First-principles data

At the at 0 K, r2SCAN level, Cd3PI3 in Cmc21 shows a largest clamped Pockels coefficient r of 8.06 pm/V, a clamped n³r in the best direction of 93.5 pm/V and a largest clamped n³r over the permittivity along the field of 9.43 pm/V.
At the at 0 K, r2SCAN level, Li2SrSiO4 in I-42m shows a largest clamped Pockels coefficient r of 0.21 pm/V, a clamped n³r in the best direction of 1.0 pm/V and a largest clamped n³r over the permittivity along the field of 0.11 pm/V.
According to at 0 K, r2SCAN+rVV10, Mg3ZnTe4 in I-42m has a largest clamped Pockels coefficient r of 2.30 pm/V, a largest clamped n³r of 30.1 pm/V and a clamped n³r over the permittivity along the field in the best direction of 3.80 pm/V.
According to at 0 K, r2SCAN, MgBe2Se3 in Cmc2_1 has a largest clamped Pockels coefficient r of 0.96 pm/V, a largest clamped n³r over the permittivity along the field of 1.40 pm/V and a clamped n³r in the best direction of 11.37 pm/V.
At the at 0 K, r2SCAN level, Sm3CuGeS7 in P63 shows a largest clamped Pockels coefficient r of 0.98 pm/V, a clamped n³r over the permittivity along the field in the best direction of 1.02 pm/V and a largest clamped n³r of 17.6 pm/V.
According to at 0 K, r2SCAN+rVV10, ordered Cd0.5Zn0.5GeP2 in I-4 has a largest clamped Pockels coefficient r of 3.80 pm/V, a clamped n³r in the best direction of 133.6 pm/V and a largest clamped n³r over the permittivity along the field of 10.55 pm/V.
According to at 0 K, r2SCAN, MgBeTe2 in Pna2_1 has a largest clamped Pockels coefficient r of 0.36 pm/V, a largest clamped n³r over the permittivity along the field of 0.61 pm/V and a clamped n³r in the best direction of 5.09 pm/V.
At the at 0 K, r2SCAN level, AgCdAlTe3 in Cm shows a largest clamped Pockels coefficient r of 7.81 pm/V, a largest clamped n³r over the permittivity along the field of 16.40 pm/V and a clamped n³r in the best direction of 168.05 pm/V.
At the at 0 K, r2SCAN+rVV10 level, ordered Mg0.8Cd0.2Se in P3m1 shows a largest clamped Pockels coefficient r of 1.08 pm/V, a clamped n³r in the best direction of 10.6 pm/V and a largest clamped n³r over the permittivity along the field of 1.49 pm/V.
According to at 0 K, r2SCAN, defect chalcopyrite HgGa2Te4 has a largest clamped Pockels coefficient r of 8.61 pm/V, a largest clamped n³r over the permittivity along the field of 18.93 pm/V and a clamped n³r in the best direction of 266.6 pm/V.
According to at 0 K, r2SCAN+rVV10, ordered InAs0.25P0.75 in Amm2 has a largest clamped Pockels coefficient r of 3.09 pm/V, a clamped n³r in the best direction of 101.2 pm/V and a largest clamped n³r over the permittivity along the field of 7.70 pm/V.
At the at 0 K, PBEsol level, AsHS2 in Pna2_1 shows a largest clamped Pockels coefficient r of 30.79 pm/V, a largest clamped n³r of 945.1 pm/V and a largest clamped n³r over the permittivity along the field of 36.33 pm/V.